DFT results

Task: estimate the r2SCAN+rVV10 result for NbNaCsCl$_{6}$ (space group P-31c, #163).
Answer: magnetic moment 0.11 μB per atom

Task: estimate the DFT-r2SCAN result for InAgPt$_{2}$ (space group Cmmm, #65).
Answer: electric field gradient (EFG) V$_{zz}$ at silver nuclei -3.57 ×10²¹ V/m², (V$_{xx}$ − V$_{yy}$)/V$_{zz}$ at the Ag site 0.70, electric field gradient (EFG) V$_{zz}$ at indium nuclei -6.39 ×10²¹ V/m², (V$_{xx}$ − V$_{yy}$)/V$_{zz}$ at the In site 0.41, magnitude of the In quadrupole coupling constant 119 MHz and highest NQR transition frequency for In 19.6 MHz

Q: What does DFT-r2SCAN give for Ga$_{2}$Zn$_{2}$MgLa (space group P-3m1, #164)?
A: The CIE 1976 lightness is 80, the redness (a*) is 1, the b* is -2 and the CIELAB chroma C* is 2.

Task: estimate the r2SCAN+SOC result for Sn$_{3}$Zn$_{2}$O$_{8}$ (space group C2/m, #12).
Answer: r2SCAN E$_{g}$ w/ SOC 2.12 eV